## Ni2Si in Pnma, Co2Si-type structure, axes b < a < c, in shear on (101) along [010], other stresses relaxed
RPBE results
remark: the same calculation in r2SCAN missed its lab check
ideal shear strength (first maximum of the true stress): 8.24 GPa

## amorphous In2O3 (a-In2O3), O atom (bonded to 3 In; 3.61 Å from the defect) at interstitial H (charge -1; as H on metal; nearest metals In at 1.7 Å, In at 3.1 Å, In at 3.1 Å, In at 3.2 Å and In at 3.5 Å)
HSE06 on r²SCAN geometries results
remark: such values missed their lab check; a learned potential made the glass; usually not the lowest form at this charge; includes a lasting rearrangement of the glass
¹⁷O C_Q: 5.70 MHz

## amorphous InGaZnO4 (cooled at 3 K/ps), O atom (neighbours Zn at 1.88 Å (which has 4 O), Zn at 1.93 Å (4 O), Zn at 2.11 Å (4 O), In at 2.13 Å (3 O); 2.5 Å from the defect) at an O vacancy (charge 0; the missing O was bonded to 2 In and 2 Zn; nearest metals In at 1.9 Å, In at 1.9 Å, Zn at 2.2 Å, Zn at 2.3 Å and Ga at 3.4 Å)
LAK ΔSCF on r²SCAN geometries results
remark: not checked against measurements; a learned potential made the glass
EB(O 1s) − ⟨EB(O 1s, defect-free film)⟩: 0.04 eV

## amorphous indium-zinc oxide (1:1 In:Zn), Zn atom (neighbours O at 1.99, 2.01, 2.03 and 2.08 Å; nearest metal Zn at 2.96 Å; 2.26 Å from the defect) at interstitial H (charge +1; as a hydroxyl; nearest metals Zn at 2.3 Å, Zn at 2.3 Å, Zn at 2.6 Å, In at 2.6 Å and In at 2.8 Å)
r2SCAN meta-GGA results
remark: such values missed their lab check; a learned potential made the glass
electric quadrupole interaction constant C_Q(⁶⁷Zn): 21.7 MHz
quadrupole asymmetry parameter η: 0.45

## aqueous cleavage of the Hf-O bond of Hf(OH)3-OY(OH)2(H2O) (a cluster model of doped or mixed HfO2) by F⁻, pathway with the entering group first bound to the metal, at 1 M etchant with 3 more explicit waters
ωB97M-V/SMD//B3LYP-D4 results
remark: this method missed its lab check; the metal has fewer neighbors than in many solids, so may react far more easily than its film; the metal may hold too few waters; ωB97M-V's barriers on metals are below measured ones; forms with a further bridge, which can be much lower, were left out
ΔG‡ component at 25 °C from the electronic energy in vacuum: 90.4 kJ mol⁻¹
implicit-solvent correction to the activation free energy at 25 °C: -20.8 kJ mol⁻¹
ΔZPE term of the free-energy barrier ΔG‡ at 25 °C: -11.2 kJ mol⁻¹
thermal enthalpy component of the free energy barrier at 25 °C: 3.3 kJ mol⁻¹
−TΔ‡S (25 °C): -8.8 kJ mol⁻¹

## monoclinic ZrO2(-111) hydroxylated to 4.5 bridged OH groups/nm², F atom (bonded to Si; accepting an H bond from O) of intact adsorbed SiF4, surface coverage 0.75 nm⁻²
r²SCAN ΔSCF on r²SCAN+rVV10 geometries results
remark: its lab check passed, but had no case like this; a bond of the surface opens
F 1s binding energy (referenced to the vacuum level of the adsorbate-free surface, calibrated to one measured line): 690.06 eV

## a-SiO2 on a-InGaZnO4 (model 2), O atom (bonded to 2 Ga at 1.88 to 1.89 Å, 1 Zn at 2.04 Å and 1 In at 2.21 Å; 2.6 Å from the defect's centre; 2.2 Å into the amorphous InGaZnO4 from the interface) at an O vacancy with added F (charge +1; 4.0 Å into the amorphous InGaZnO4 from the interface) in a stack
HSE06 ΔSCF results
remark: atoms' shifts narrowly missed their lab check; one small model of the interface; includes a wider rearrangement of the stack; atoms move off their sites
O 1s CLS vs. the same atom with the defect absent: 1.02 eV

## surface reaction between Zn(C2H5)2Cl* and WO2Cl* giving WO2(C2H5)Cl* and Zn(C2H5)Cl* on tungsten (110)
rev-vdW-DF2 results
remark: this method missed its lab check; a bond is so stretched that an adsorbate may be little more than its pieces; the barrier may be far too high, as the path may not begin at the reactant's lowest pose; the path may not begin at the reactant's pose; only an estimate, as no saddle converged; a reactant or product has no intact minimum
activation energy relative to the separately adsorbed reactants: 0.31 eV

## Pd(111) with Si at the transition state for inward diffusion, 1.7 Si·nm⁻², surface ⇄ 2.15–4.3 Å subsurface, most stable sites
rev-vdW-DF2 results
remark: the saddle leads to a state with a displaced host atom
maximum host-atom displacement: 1.69 angstrom
elastic energy of the host crystal: 3.38 eV

## TiN(111), with a full layer of NH in the places of the next N, one impact of a neutral 25 eV Ar atom, incidence angle 0° from the normal, closest approach of the incident line 1.44 Å to H 1.0 Å up and 1.54 Å to H 1.0 Å up from the top, substrate temperature 0 K, depths taken below the uppermost host atom, with negative values above it
r²SCAN molecular dynamics results
remark: one trajectory, not a mean
Ek(slab) after 65.3 fs: 5.58 eV
Ek(slab) after 107.3 fs: 6.95 eV
Ek(slab) after 123.8 fs: 10.13 eV
Ek(slab) after 138.8 fs: 11.65 eV
Ek(slab) after 168.3 fs: 9.78 eV
Ek(slab) after 208.8 fs: 7.10 eV

## substitutional C on the Si site near the Al2O3/4H-SiC(0001) interface, C-coordinated site (CN = 4) in 4H-SiC, d = 0.6 Å from interface 2, (000-1) C face in contact with Al2O3
TASK results
remark: one site in one model; includes a wider rearrangement of the stack; not converged with the cell's size; the same calculation in HSE06 missed its lab check
U_eff = E(q+1) + E(q−1) − 2E(q) at q = -1: 2.16 eV

## TaSi2 in P6222, free-standing 0.78 nm thick (10-10) film, 11 atomic layers, both faces Si-terminated and cut 0.66 Å above the next Si layer, 300 K, current along [1-210]
PBEsol + non-self-consistent spin-orbit coupling on rescaled r²SCAN geometries results
remark: not checked against measurements
Sharvin conductance per unit width with EF shifted by -0.2 eV: 3.69 G₀/nm
Sharvin conductance per unit width with EF shifted by -0.1 eV: 2.84 G₀/nm
Sharvin conductance per unit width with EF shifted by +0.1 eV: 2.66 G₀/nm
Sharvin conductance per unit width with EF shifted by +0.2 eV: 2.37 G₀/nm